{"compound": "KNaSi2O5", "space_group": "P21/c, #14", "method": "r2SCAN meta-GGA", "electron effective mass perpendicular to the bc plane [m_e]": 0.48, "electron effective mass along c [m_e]": 0.48, "effective electron mass in the b direction [m_e]": 0.49}
{"compound": "K2DyBiS4", "space_group": "P2/m, #10", "method": "r²SCAN+rVV10", "effective electron mass in the b direction [m_e]": 0.23, "electron effective mass m_e* at 6° from a [m_e]": 0.55, "electron effective mass along a direction 6° from the reciprocal axis c* [m_e]": 3.0}
{"compound": "Ca2AgUS5", "space_group": "Cmc21", "method": "r2SCAN meta-GGA", "electron effective mass along c [m_e]": 7.3, "m_e* along a [m_e]": 13}
{"compound": "ZnNiAl4O8", "space_group": "R3m, #160", "method": "r²SCAN+U", "electron effective mass in the ab plane [m_e]": 12}